| compound | symmetry | method | remark | ΔE_mix vs. Pm-3m Y₃InN₄ and Pm-3m Y₃InP₄ [meV per atom] |
|---|---|---|---|---|
| Y3InP2N2 | P4/mmm | DFT-PBEsol | doubtful: the cell and its end members may not have kept one structure | 320.5 |
| Y3InPN3 | P4/mmm | DFT-PBEsol | doubtful: the cell and its end members may not have kept one structure | 263.8 |